Calculated properties

compound; space group; case; method; remark; result
Cs4WO5; I4, No. 79; -; HSE06; -; calculated direct gap Eg,dir 4.216 eV
Na2SiSe3; Cmc21, No. 36; -0.5% equibiaxial strain in (001); PBEsol; -; calculated electronic band gap 2.11 eV
ordered Al0.6Ga0.4N; I-4m2, No. 119; -; r2SCAN; -; atomic volume 10.8 Å³/atom
FePtAgCu; I-4m2, No. 119; -; PBEsol; -; ΔEf 0.06 eV/atom
CaCuAuSn2; Cm, No. 8; -; HSE06; doubtful: it includes the strain energy of another functional's geometry; energy relative to the ordered P2/c structure -4.687 meV/atom
WPd8; I4/mmm, No. 139; -; PBEsol; -; softest optical mode frequency at q = 0 (negative if unstable) 112.1 1/cm
FeRh2S4; P-1, No. 2; -; PBEsol; -; ΔEf -0.51 eV/atom
Ba2UCdO6; Fm-3m, No. 225; -; PBEsol; -; calculated direct gap Eg,dir 1.806 eV